DFT results

TiBi2 [#70], (010)-oriented surface, 7.6 Å film / HSE06 / near-Fermi-level density of states (DOS, window half-width ≈ 0.2 eV) 0.507 states/eV per atom
BaPdGa, (110)-oriented film, about 10 Å thick (on the ordered crystal's own axes), with La for the outermost Ba / WC / near-Fermi-level density of states (DOS, window half-width ≈ 0.2 eV) 0.660 states/eV per atom
MgLa2Y [#12], (100)-oriented surface, 10.5 Å film / PBEsol (remark: doubtful) / near-Fermi-level density of states (DOS, window half-width ≈ 0.2 eV) 1.401 states/eV per atom
Y4Co4Ga [#12] / PBEsol / near-Fermi-level density of states (DOS, window half-width ≈ 0.2 eV) 0.985 states/eV per atom
RuIrO4 [#65] / PBEsol / near-Fermi-level density of states (DOS, window half-width ≈ 0.2 eV) 0.464 states/eV per atom
YAg8 [I4/mmm], (110) surface, 18.6 Å film / HISS / near-Fermi-level density of states (DOS, window half-width ≈ 0.2 eV) 0.370 states/eV per atom
Mg2YAs2 [P-3m1] / optB88-vdW / near-Fermi-level density of states (DOS, window half-width ≈ 0.2 eV) 0.350 states/eV per atom
LaPd2Au [#51], (001)-oriented surface, 20.5 Å film / SOGGA / near-Fermi-level density of states (DOS, window half-width ≈ 0.2 eV) 0.402 states/eV per atom
Au3Zn [#187], (11-20)-oriented surface, 8.7 Å film / LDA (remark: doubtful) / near-Fermi-level density of states (DOS, window half-width ≈ 0.2 eV) 0.230 states/eV per atom
ScTe [#129], (110)-oriented surface, 14.1 Å film / PBEsol / near-Fermi-level density of states (DOS, window half-width ≈ 0.2 eV) 0.656 states/eV per atom
FeB-type ZrGe / LDA / near-Fermi-level density of states (DOS, window half-width ≈ 0.2 eV) 0.247 states/eV per atom
Y8Zn2In [#12], (110)-oriented surface, 4.8 Å film / r²SCAN / near-Fermi-level density of states (DOS, window half-width ≈ 0.2 eV) 1.356 states/eV per atom
BaGa2Ge2 [#63], (010)-oriented surface, 10.7 Å film / HSE06 / near-Fermi-level density of states (DOS, window half-width ≈ 0.2 eV) 0.282 states/eV per atom
WAl [#129], (101)-oriented surface, 11.3 Å film / r²SCAN / near-Fermi-level density of states (DOS, window half-width ≈ 0.2 eV) 0.395 states/eV per atom
W2CoPt [#139], (100)-oriented surface, 5.6 Å film / HSE06 (remark: doubtful) / near-Fermi-level density of states (DOS, window half-width ≈ 0.2 eV) 0.719 states/eV per atom
TiCo2Se3 [#11], nanosheet, 2 layers / rVV10 / near-Fermi-level density of states (DOS, window half-width ≈ 0.2 eV) 0.672 states/eV per atom / spin polarization near E_F -49.23 % / largest local magnetic moment (spin contribution) 1.508 Bohr magnetons